With PBE0-D3(BJ)//ωB97X-D3(BJ), we obtain for the process HfHF₃(g) + e⁻ → HfF₃(g) + H⁺(g) + 2e⁻ (remark: not checked against measurements) a thermochemical onset at 0 K of 16.90 eV.

Calculations on dissociative electron attachment to gas-phase IrCl(CO) producing IrCl⁻ and CO with B2GP-PLYP-D3(BJ)//ωB97X-D3(BJ) (remark: not checked against measurements; a ground state's spin is unsure) yield a thermochemical onset at 0 K of 0.86 eV.

With ωB97M-V//ωB97X-D3(BJ), we obtain for the gas-phase dissociative ionization e⁻ + 1-C4H8 → CH3CHCHCH2⁺ + H + 2 e⁻ (parent molecule: 1-butene) a thermochemical onset at 0 K of 10.86 eV.

With B2GP-PLYP-D3(BJ)//ωB97X-D3(BJ), we obtain for the gas-phase ion-pair formation e⁻ + Nb(SiH3)F4 → Nb(SiH3)F3⁺ + F⁻ + e⁻ (remark: not checked against measurements; a ground state's spin is unsure) a thermochemical onset at 0 K of 9.71 eV.

With B2GP-PLYP-D3(BJ)//ωB97X-D3(BJ), we obtain for the gas-phase dissociative electron attachment e⁻ + TiCp2Cl2 → TiCpCl2⁻ + Cp (remark: not checked against measurements) a thermochemical onset at 0 K of 1.53 eV.

With CCSD(T)//ωB97X-D3(BJ), we obtain for the gas-phase dissociative electron attachment e⁻ + SnH2(OMe) → SnH(OMe)⁻ + H (remark: not checked against measurements) a thermochemical onset at 0 K of 0.55 eV.

Calculations on the gas-phase dissociative ionization e⁻ + GaH2(OMe) → GaH(OMe)⁺ + H + 2 e⁻ with r²SCAN-D4//ωB97X-D3(BJ) (remark: not checked against measurements) yield a thermochemical onset at 0 K of 10.45 eV.

Calculations on dissociative electron attachment to gas-phase MoF₅(NCO) producing MoF₅⁻ and NCO with PBE0-D3(BJ)//ωB97X-D3(BJ) (remark: not checked against measurements) yield a thermochemical onset at 0 K of -0.71 eV.